- HoCuW₂O₈ [P2/c, #13]: DFT-r2SCAN elastic stiffness constant C44 24.9 GPa, elastic stiffness constant C55 33.2 GPa, elastic stiffness constant C66 55.5 GPa, elastic stiffness constant C15 -7.6 GPa, elastic stiffness constant C25 35.7 GPa, elastic stiffness constant C35 -0.9 GPa
- Ca2ZrPt7P3 [I-4m2]: DFT-r2SCAN elastic stiffness constant C11 231 GPa, elastic stiffness constant C12 118 GPa, elastic stiffness constant C13 129 GPa, elastic stiffness constant C33 252 GPa, elastic stiffness constant C44 59.0 GPa, elastic stiffness constant C66 47.6 GPa